With r2SCAN, we obtain for a Ga atom (bonded to 4 O; 3.32 Å from the defect) at interstitial H (charge -1; as H on metal; nearest metals In at 1.8 Å, In at 2.1 Å, In at 3.1 Å, Ga at 3.3 Å and Ga at 3.3 Å) in amorphous In-Ga mixed oxide with a molar In-to-Ga ratio of 1:1 (remark: not checked against measurements; a learned potential made the glass; usually not the lowest form at this charge; includes a lasting rearrangement of the glass; without the cell's charged background, about 0.2 eV higher per unit of positive charge; with the core hole its sign may differ) an initial-state Ga 1s binding-energy shift (relative to its element's mean in the defect-free film) of -0.07 eV and an initial-state Ga 1s binding-energy shift (relative to the same atom without the defect) of 0.04 eV.
Calculations on a Ga atom (bonded to 4 O; 2.95 Å from the defect) at an O vacancy (charge +2; the missing O was bonded to 1 Ga and 3 Zn; nearest metals Zn at 2.3 Å, Zn at 2.4 Å, Zn at 2.7 Å, Ga at 3.0 Å and Ga at 3.5 Å) in amorphous Ga-Zn mixed oxide with a molar Ga-to-Zn ratio of 1:2 with r2SCAN (remark: not checked against measurements; a learned potential made the glass; without the cell's charged background, about 0.2 eV higher per unit of positive charge; with the core hole its sign may differ) yield an initial-state Ga 1s binding-energy shift (relative to its element's mean in the defect-free film) of 1.07 eV and an initial-state Ga 1s binding-energy shift (relative to the same atom without the defect) of 0.56 eV.
Calculations on a Ga atom (bonded to 4 O; 2.57 Å from the defect) at interstitial H (charge -1; as a hydroxyl; nearest metals Ga at 2.6 Å, Ga at 2.6 Å, In at 2.6 Å, Ga at 2.6 Å and In at 2.7 Å) in amorphous multicomponent oxide with In, Ga and Zn cations in a mole ratio of 3:2:1 with r2SCAN (remark: not checked against measurements; a learned potential made the glass; it may ionize in a larger cell; metals trap two of the electrons, and in HSE06 such forms are almost never as stable as charge +1; without the cell's charged background, about 0.2 eV higher per unit of positive charge; with the core hole its sign may differ) yield an initial-state Ga 1s binding-energy shift (relative to its element's mean in the defect-free film) of 0.08 eV and an initial-state Ga 1s binding-energy shift (relative to the same atom without the defect) of 0.32 eV.
With r2SCAN, we obtain for a Ga atom (bonded to 4 O; 2.63 Å from the defect) at an O vacancy with one H 3.0 Å away (charge -1; as H on metal; the missing O was bonded to 3 Ga; the metals nearest to the vacant site are Ga at 1.5 Å, Ga at 1.8 Å, Ga at 2.3 Å, Ga at 3.2 Å and Ga at 3.5 Å) in a-Ga₂O₃ (remark: not checked against measurements; a learned potential made the glass; metals trap two of the electrons; without the cell's charged background, about 0.2 eV higher per unit of positive charge; with the core hole its sign may differ) an initial-state Ga 1s binding-energy shift (relative to its element's mean in the defect-free film) of 0.09 eV and an initial-state Ga 1s binding-energy shift (relative to the same atom without the defect) of -0.32 eV.